Simulation summary

* MnO [R-3m], -3.6% biaxial strain in the (0001) plane, other dimensions held: PBEsol+U total magnetic moment per atom 0.00 μ_B/atom